First-principles data

Na2YAgIBr5 (P1) | PBEsol (remark: doubtful) | nearest-neighbor distance averaged over all atoms 2.722 Å | b-axis lattice constant 7.300 Å | c-axis length 7.940 Å | mean nearest-neighbor distance dNN(I) 2.709 Å | mean nearest-neighbor distance dNN(Br) 2.679 Å
MgCd2Sn (P4/mmm), on the lattice of MgAg2Sn | r2SCAN | nearest-neighbor distance averaged over all atoms 3.007 Å | mean distance between the cadmium site and the 12 closest atoms 3.015 Å
LaTiCu2Ga (I-4m2), on the lattice of LaTiIr2Ga | r2SCAN | nearest-neighbor distance averaged over all atoms 2.697 Å | mean distance between the copper site and the 5 closest atoms 2.592 Å
ordered Si0.5Ge0.5 (Imm2), -2.4% biaxial strain in the (001) plane, other dimensions held | r2SCAN | nearest-neighbor distance averaged over all atoms 2.339 Å | shortest Ge nearest-neighbour distance 2.343 Å | longest Ge–X distance (X = first-shell neighbor) 2.445 Å
Pt5Al (P-62m), on the lattice of Pt5In | r2SCAN | nearest-neighbor distance averaged over all atoms 2.813 Å | mean distance between the aluminum site and the 12 closest atoms 2.829 Å
YZnSn2 (P4/nmm), +1% biaxial strain in the (001) plane, other dimensions held | r2SCAN | nearest-neighbor distance averaged over all atoms 2.968 Å | shortest Sn nearest-neighbour distance 2.798 Å | longest Sn–X distance (X = first-shell neighbor) 3.315 Å
GdTeSe2O (P4/nmm), +1.2% shear strain between [100] and [001] | PBEsol | nearest-neighbor distance averaged over all atoms 2.517 Å | shortest O nearest-neighbour distance 2.295 Å | longest O–X distance (X = first-shell neighbor) 2.297 Å
La2C (P-3m1), on the lattice of Y2C | r2SCAN | nearest-neighbor distance averaged over all atoms 2.534 Å | mean distance between the lanthanum site and the 3 closest atoms 2.534 Å
Ge3C (R-3m), +2.4% biaxial strain in the (0001) plane, other dimensions held | r2SCAN | nearest-neighbor distance averaged over all atoms 2.149 Å | shortest C nearest-neighbour distance 2.000 Å | longest C–X distance (X = first-shell neighbor) 2.233 Å
orthorhombic perovskite KNbO3, +3.38% shear strain between [001] and [100] | r2SCAN | nearest-neighbor distance averaged over all atoms 2.058 Å | shortest Nb nearest-neighbour distance 1.875 Å | longest Nb–X distance (X = first-shell neighbor) 2.187 Å
YAsO4 (I4_1/a), on the lattice of ScAsO4 | HSE06 | nearest-neighbor distance averaged over all atoms 1.758 Å | mean distance between the yttrium site and the 8 closest atoms 2.257 Å
Ag10InSn (C2/m), +3% biaxial strain in the (001) plane, other dimensions held | r2SCAN | nearest-neighbor distance averaged over all atoms 2.942 Å | shortest Sn nearest-neighbour distance 2.987 Å | longest Sn–X distance (X = first-shell neighbor) 3.091 Å
MgCd2WO6 (R3), +4.5% shear strain between [0001] and [11-20] | r2SCAN | nearest-neighbor distance averaged over all atoms 1.986 Å | shortest Mg nearest-neighbour distance 2.021 Å
CuAl (Pmmn), on the lattice of AgAl | PBEsol | nearest-neighbor distance averaged over all atoms 2.662 Å | mean distance between the copper site and the 12 closest atoms 2.833 Å
VHf2NbC4 (Cmmm), on the lattice of VTa2NbC4 | r2SCAN | nearest-neighbor distance averaged over all atoms 2.182 Å | mean distance between the hafnium site and the 6 closest atoms 2.201 Å
Ga2SbSe4 (I4/m), on the lattice of Ga2SbS4 | r2SCAN | nearest-neighbor distance averaged over all atoms 2.471 Å | mean distance between the selenium site and the 2 closest atoms 2.403 Å